formula & symmetry & system & method & remark & ρλ figure of merit for c-axis transport [10⁻¹⁶ Ω m²] \\
\hline
hcp Ti & - & - & DFT (PBEsol) & - & 9.816 \\
trigonal AuPdSnBi & P3m1, no. 156 & with the lattice vectors of AuCuSnBi & DFT (PBEsol) & - & 13.58 \\
tetragonal YRu2P2 & I4/mmm, no. 139 & - & DFT (PBE) & - & 11.71 \\
tetragonal BiIn & P4/mmm, no. 123 & - & DFT (PBEsol) & - & 11.42 \\
trigonal Pt2Al3 & P-3m1, no. 164 & under 8 GPa & DFT (PBE) & - & 27.23 \\
tetragonal RhCuAl4 & I422, no. 97 & - & DFT (PBE) & - & 12.32 \\
rhombohedral TaSe2 & R-3m, no. 166 & - & PBE+D3(BJ) & - & 42.04 \\
alpha-WC & - & under 8 GPa & DFT (PBE) & - & 28.81 \\
SrPd2As2 & I4/mmm & on the lattice of SrFe2As2 & DFT (PBE) & - & 6.965 \\
trigonal HfV2N3 & P-3m1, no. 164 & - & DFT (PBEsol) & - & 7.251 \\
1T-TiTe2 & - & - & PBE+D3(BJ) & doubtful & 45.94 \\
trigonal ordered PdTeSe0.5S0.5 & P3m1, no. 156 & - & PBE+D3(BJ) & - & 16.59 \\